Simulation summary

GaAlB2N4 (space group P3m1); hybrid DFT (HSE06); formation energy from the elements: -0.74 eV/atom
GaInAg2Sr (space group Imm2), neutral antisite silver on the indium sublattice, 25 atoms/cell; DFT (r2SCAN); average nearest-neighbor outward relaxation at the defect site: -0.068 Å; greatest distance moved by any host atom: 0.119 Å
ordered Sn0.5Ge0.25Si0.25 (space group P-3m1); HSE12s; calculated energy gap: 0.00 eV
Hf3Co2Ge4 (space group C2/m); hybrid DFT (HSE06) (remark: doubtful: it includes the strain energy of another functional's geometry); formation energy from the elements: -0.45 eV/atom
SnVTi(001) surface (space group I4/mmm), slab thickness = 14.3 Å; DFT (r2SCAN); calculated energy gap: 0.00 eV
MgAs4 (space group P21/c); SCAN+rVV10; photon energy at which the absorption coefficient reaches 10 μm⁻¹: 1.833 eV; reflectance (589 nm): 39.19 %; refractive index n (λ = 589 nm): 4.196; optical extinction coefficient at a wavelength of 589 nm: 0.776; refractive index n (λ = 193 nm): 1.488; optical extinction coefficient at a wavelength of 193 nm: 2.513
InCuSSe (space group I212121), zinc dopant on a copper site, sublattice concentration 1/8; optB88-vdW (remark: doubtful: it includes the strain energy of another functional's geometry); energy of substitution: -0.17 eV
BiInCs2I6(10-10) surface (space group R-3), slab thickness = 10.2 Å; DFT (PBEsol); IP: 5.03 eV
Hf3Si2 (space group P4/mbm), platinum dopant on a hafnium site (4-fold site), sublattice concentration 1/24; hybrid DFT (HSE06); energy of substitution: -0.10 eV
CuSrO6I (space group P312); hybrid DFT (HSE06); largest atomic spin magnetic moment: 1.012 μ_B
Sn2Rh4YCa(11-20) surface (space group P-6m2), slab thickness = 6.7 Å; DFT (PBEsol); work function: 3.92 eV
Cr4GeSe8 (space group F-43m), neutral Cr vacancy, 26-atom cell; hybrid DFT (HSE06); density of states within about 0.4 eV of the Fermi energy: 0.121 states/eV per atom; spin polarisation near the Fermi level: 63.80 %; net spin magnetization integrated over the cell: 17.75 μ_B; largest atomic spin magnetic moment: 3.056 μ_B